Computed values

When a sodium-on-indium substitution (Na_In) in indium monoarsenide (substituted fraction x = 1/16) is calculated with mBJ (remark: doubtful: the moment doesn't fit the electron count, so bands are partly filled on this k-mesh), the total spin moment m_s of the cell is 0.889 μ_B and the largest single-site spin moment (m_max) is 0.094 μ_B.
We ran SOGGA on a neutral missing nitrogen atom (v_N) (site 2 of 4) in Hf3Zr2CN4 (R3m, no. 160) (simulation box of 30 atoms) and found that its N(E) within ~0.4 eV of E_F is 0.291 states/eV per atom.
We ran GAM on Ba6Mo3WO18 (R3, no. 146) (remark: doubtful: it includes the strain energy of another functional's geometry) and found that its Ba3W2O9–Ba3Mo2O9 mixing energy (R-3c endmembers as reference) is -0.752 meV/atom.
When ruthenium monoboride (10-10) (P63/mmc, no. 194) (7.4 Å thick layer) is calculated with HSE12s, the theoretical bandgap is 0.00 eV.
When TiMoC (11-20) (R3m, no. 160) (4.5 Å thick layer) is calculated with PET-OMat-S (machine-learned potential), the surface energy σ is 3.01 J/m2.
When tetragonal VIr (101) (13.1 Å thick layer) is calculated with r2SCAN+D3(BJ)-ATM, the N(E) within ~0.2 eV of E_F is 0.796 states/eV per atom.
When a neutral Sb vacancy in Ca4GaSb (P4/mmm) (24-atom cell, from the pure elements) is calculated with DFT-HSE06 (remark: doubtful: it includes the strain energy of another functional's geometry), the formation energy E_f is 3.93 eV.
When Mo15Si2Sb10 (C2/m, no. 12) (far configuration) is calculated with DFT-r2SCAN, the N(E) within ~0.4 eV of E_F is 0.515 states/eV per atom and the pair binding energy (negative = bound) is -0.119 eV.
We ran rMS-RPBEl on BaLaTe2 (R3m, no. 160) and found that its N(E) within ~0.4 eV of E_F is 0.558 states/eV per atom.
When a palladium-on-aluminum substitution (Pd_Al) in C38-type manganese aluminum germanide (substituted fraction x = 1/8) is calculated with DFT-PBEsol, the unit-cell edge length a is 3.813 Å, the c lattice constant is 5.916 Å, the mean dopant-site bond length (CN = 9) is 2.657 Å and the relative change in volume per atom is -0.235 %.
We ran r2SCAN+rVV10 on MnAsS4 (C2/m, no. 12) and found that its theoretical bandgap is 0.00 eV.
We ran r2SCAN+rVV10 on V7Co6 (10-11) (R-3m, no. 166) (4.0 Å thick layer) and found that its surface energy σ is 3.53 J/m2.
We ran optB86b-vdW on Ta4Nb2C3 (P3m1) and found that its N(E) within ~0.4 eV of E_F is 0.337 states/eV per atom.
When a 2D sheet of Hf2PtSe4Te2 is calculated with DFT (LDA), the theoretical electronic gap between occupied and empty levels is 0.126 eV.
When MoW5S3Te9 (P3, no. 143) (short dopant–dopant distance) is calculated with vdW-DF-cx (remark: doubtful: it includes the strain energy of another functional's geometry), the pair binding energy (negative = bound) is 0.005 eV.
When a 2D sheet of Zr4S7Se (Cm, no. 8) (layer count 3) is calculated with HSE06+D3, the theoretical bandgap is 1.72 eV.
We ran r2SCAN+rVV10 on a neutral missing manganese atom (v_Mn) in Cs3MnH5 (I4/mcm, no. 140) (simulation box of 36 atoms) and found that its theoretical max. energy gap near E_F is 0.726 eV and its theoretical electronic gap between occupied and empty levels is 0.000 eV.
When La2SnSe5 (Pbam) is calculated with r2SCAN-L, the N(E) within ~0.4 eV of E_F is 0.151 states/eV per atom.
We ran GAM on MgZnSe2 (010) (Pna21, no. 33) (8.2 Å thick layer) (remark: doubtful: it includes the strain energy of another functional's geometry) and found that its surface energy σ is 0.31 J/m2.
We ran PBEsol+DMFT on Ge substituting for Al in Heusler NbCo2Al (Fm-3m) (1 in 8) and found that its maximum dynamically screened moment of a d shell in the paramagnetic state is 0.606 μ_B and its max. instantaneous d moment is 1.708 μ_B.
We ran DFT-r2SCAN on ScCoAl5 (P4/mmm, no. 123) and found that its unit-cell edge length a is 4.103 Å and its c lattice constant is 6.629 Å.
When a neutral missing germanium atom (v_Ge) (site 1 of 2) in HfTiGe2O8 (Cm, no. 8) (36-atom cell, chemical potentials of the pure elements) is calculated with DFT-PBEsol, the formation energy E_f is 11.18 eV.
We ran SOGGA11 on an antimony-on-selenium substitution (Sb_Se) (site 2 of 2) in LaLuCu2O2Se2 (P4mm, no. 99) (substituted fraction x = 1/8) (remark: doubtful: it includes the strain energy of another functional's geometry) and found that its ΔE_sub is 2.07 eV.
We ran DFT-HSE06 on Rb2AuCl (R-3m, no. 166) and found that its theoretical max. energy gap near E_F is 3.138 eV and its theoretical electronic gap between occupied and empty levels is 3.138 eV.